Simulation summary

C on S's site next to N on S's site in 2H-WS2 in P63/mmc (2H polytype, at the measured lattice, charge -1, atom: W with 1 C at 2.03 Å, 1 N at 2.04 Å and 4 S at 2.38 to 2.39 Å, 2.0 Å from the defect) was studied in r2SCAN ΔSCF (remark: such values missed their lab check, which had only other elements), where its W 4f XPS chemical shift relative to the defect-free host equals -0.60 eV, its initial-state contribution to the W 4f core-level shift relative to the perfect crystal equals -0.63 eV and its final-state relaxation contribution to the W 4f BE shift from the perfect-lattice value equals 0.03 eV.